Simulation summary

Compound  Space group  System  Functional  Impurity formation energy for a Fermi level at the center of the band gap [eV]
Ba2MgH6  P-3m1  Cs substitutional on Ba  the study of a defect (r²SCAN+rVV10, against HSE06's band edges)  1.29
Mg3B2N4  P4_2/nnm  Li substitutional on Mg  the study of a defect (r²SCAN, against HSE06's band edges, with one trapped carrier's self-interaction removed)  1.47
CsInTe2  C2/c  Zn on In's site  the study of a defect (r²SCAN+rVV10, against HSE06's band edges, with one trapped carrier's self-interaction removed)  0.17
LiGaSi2N4  I-4  B substitutional on Si  the study of a defect (r²SCAN, against HSE06's band edges, with one trapped carrier's self-interaction removed)  2.14
CsAlTe2  I-42d  Be on Al's site  the study of a defect (r²SCAN+rVV10, against HSE06's band edges, with one trapped carrier's self-interaction removed)  0.08
AgAlGe2S4  P2_1/c  Ga substitutional on Ge  the study of a defect (r²SCAN+rVV10, against HSE06's band edges)  0.99